LDA predicts that NiCoS₂ (P-4m2) has a formation enthalpy of -0.57 eV per atom. r²SCAN predicts that La₃YBi₄ (Cmmm) (+6.75% shear strain between [100] and [001]) has an average nearest-neighbour interatomic distance of 3.166 Å, a minimum first-shell distance around La of 3.180 Å and a first-shell La bond distance (max.) of 3.454 Å. r2SCAN+rVV10 gives L21 MnRu₂Sn (remark: not the ground state) a formation enthalpy of -0.23 eV per atom. r²SCAN gives Ni₄Ag (C2/m) a density of states N(E) averaged over approximately E_F ± 0.4 eV of 1.083 states/eV per atom, a spin polarisation near the Fermi level of -71.90 % and a largest atomic spin magnetic moment of 0.826 μB. G0W0+BSE predicts that Li₃BrI₂ (I4/mmm) has a refractive index n at 589 nm with electron-hole interaction of 2.033. SevenNet-0 (machine-learned potential) gives Co₂FeSn₃ (Cmmm) (remark: not the ground state) a B_0 of 120 GPa. r²SCAN predicts that Mg₂Zn₃CdS₂Se₄ (P1) (-4.5% biaxial strain in the (100) plane) has a softest optical mode frequency at q = 0 (negative if unstable) of 47.50 1/cm. PBEsol predicts that Sc4NO3 (Pm-3m) has a density of states N(E) averaged over approximately E_F ± 0.2 eV of 0.312 states/eV per atom, a G_H of 139.8 GPa, a modulus of elasticity (Hill average) of 340.8 GPa, an elastic constant C11 of 442.6 GPa, an elastic constant C12 of 81.15 GPa and an elastic constant C44 of 117.7 GPa.